First-principles data

trigonal As2CrZr [#164] was studied in DFT-r2SCAN, where its energy of formation equals -0.85 eV/atom.
orthorhombic Cl5InNa2 [#63] was studied in r²SCAN+rVV10, where its energy of formation equals -1.75 eV/atom.
La11Mg9Ag4 [Cmmm] was studied in DFT-r2SCAN, where its energy of formation equals -0.18 eV/atom.
trigonal Ni3Ti2Zn [#164] was studied in DFT-PBEsol, where its energy of formation equals -0.40 eV/atom.
HoICl2 [C2/m] was studied in r²SCAN+rVV10, where its energy of formation equals -2.32 eV/atom.
Within DFT-r2SCAN, tetragonal palladium(II) selenide (PdSe) [#84] is found to have an energy of formation of -0.39 eV/atom.
Within DFT-r2SCAN, tetragonal Au2Nb3 [#139] is found to have an energy of formation of -0.19 eV/atom.
orthorhombic Ca2GaN4Sb [#31] was studied in DFT-r2SCAN, where its energy of formation equals -0.58 eV/atom.
Within DFT-PBEsol, ScNi2Si3 [I4/mmm] is found to have an energy of formation of -0.74 eV/atom.
Within DFT-HSE06, cubic Mg6O8V [#225] is found to have an energy of formation of -2.76 eV/atom.
As2Se5 [P21/c] was studied in DFT-r2SCAN, where its energy of formation equals -0.06 eV/atom.
Within r²SCAN+rVV10, orthorhombic O5Pb3Ti [#59] is found to have an energy of formation of -2.00 eV/atom.
orthorhombic GeMg2N4Sn [#31] was studied in DFT-r2SCAN, where its energy of formation equals -0.60 eV/atom.
Within DFT-r2SCAN, CeMgGa [P-62m] is found to have an energy of formation of -0.49 eV/atom.
Within r²SCAN+U, tetragonal Cu3O4Si [#121] is found to have an energy of formation of -1.48 eV/atom.
Within DFT-r2SCAN, orthorhombic Ga2GeO5 [#63] is found to have an energy of formation of -1.93 eV/atom.
Within DFT-r2SCAN, rhombohedral BaRh12Si6 [#166] is found to have an energy of formation of -0.77 eV/atom.
Within r²SCAN+rVV10, rhombohedral BrSb2Te [#166] is found to have an energy of formation of -0.27 eV/atom.
Within r²SCAN+rVV10, tetragonal thallium indium diselenide is found to have an energy of formation of -0.67 eV/atom.
CaLa2Ag4Zn2Al5 [Immm] was studied in DFT-r2SCAN, where its energy of formation equals -0.34 eV/atom.
orthorhombic La2Ni [#62] was studied in DFT-r2SCAN, where its energy of formation equals -0.21 eV/atom.
HfCrSi [Pnma] (no spin) was studied in DFT-r2SCAN, where its energy of formation equals -0.54 eV/atom.
Within DFT-PBEsol, cubic tin telluride is found to have an energy of formation of -0.28 eV/atom. In the lab, it shows a formation enthalpy of -60.67 kJ/mol.
Within DFT-r2SCAN, tetragonal MnRu3Ti4 [#123] (no spin) is found to have an energy of formation of -0.66 eV/atom.